Compound  Space group  Case  Method  Remark  Formation energy [eV per atom]  experimental value
TaLaN2O  No. 69  -  PBEsol  -  -2.1  -
Tl2GeF6  Fm-3m  -  r²SCAN-L  doubtful: it includes the strain energy of another functional's geometry  -2.3  -
SrCaIrPtSn4  Amm2  -  r²SCAN  -  -0.7  -
NiWGe  No. 62  -  HSE06  -  0.0  -
HfTe4  No. 124  -  r²SCAN+rVV10  -  -0.6  -
MgCaN12  No. 22  -  PET-OMAD-S (machine-learned potential)  -  -0.1  -
AlTi7O12  No. 1  -  PBEsol  doubtful  -2.9  -
Ca3PBr3  Pm-3m  -  PET-OMat-S (machine-learned potential)  -  -1.9  -
Sn6Au3Ni2Co  No. 12  -  LDA  doubtful: it includes the strain energy of another functional's geometry  -0.3  -
MgCd6SeTe6  R3m  -  HSE06  -  -0.7  -
Zn2Au2CaSr  No. 164  -  LDA  doubtful: it includes the strain energy of another functional's geometry  -0.5  -
VS  No. 62  -  r²SCAN  -  -1.0  VS (phase not stated): formation enthalpy -188 kJ/mol (298 K)
CuSc2LuO6  No. 2  -  MACE-MPA-0+D3(BJ) (machine-learned potential)  -  -3.0  -
ThSe2Cl2  No. 12  nanosheet, layer number N = 1  r²SCAN+D3(BJ)  -  -1.8  -
Zn4Pt5W  No. 123  -  r²SCAN  -  -0.5  -
CrW2TiN2  No. 99  -  r²SCAN  -  -0.7  -
Y2La2Ba3O9  No. 146  -  SevenNet-l3i5 (machine-learned potential)  -  -3.1  -
CrNb2Ta2N5  No. 107  -  r²SCAN  not the ground state  -1.0  -
W3Ta2S8Se2  No. 8  -  LDA  doubtful: it includes the strain energy of another functional's geometry  -1.0  -
Au8TaSc  No. 83  -  r²SCAN  -  -0.3  -
SnSi  No. 194  -  LDA  doubtful: it includes the strain energy of another functional's geometry  0.1  -
CdZnSr4O6  No. 12  -  MACE-MPA-0 (machine-learned potential)  -  -2.3  -
Nb4C5  No. 87  -  mBEEF  doubtful: it includes the strain energy of another functional's geometry  -0.1  -
NiMoSrP2  No. 119  -  PBEsol  -  -0.8  -